Calculated properties

adsorbed HCHO on θ-CuAl₂(101) with mixed Al/Cu termination was studied in rev-vdW-DF2, where its ΔZPE of adsorption equals 0.09 eV, its net Bader charge of the adsorbate equals -1.44 e, its ΔΦ_ads at an area of 1.41 nm² per adsorbate equals -0.05 eV and its highest harmonic vibrational frequency of the adsorbate equals 2962 cm-1.